r2SCAN, for the best-conducting or the mean polarisation gives Pd$_{5}$Ga$_{3}$ [Cmmm] a ħω_p of the lowest plasmon (most conductive polarisation or polarisation average) of 14.42 eV.